Task: estimate the GGA-PBE result for orthorhombic InTaO₂S₂ (space group No. 65).
Answer: calculated electronic band gap 0.00 eV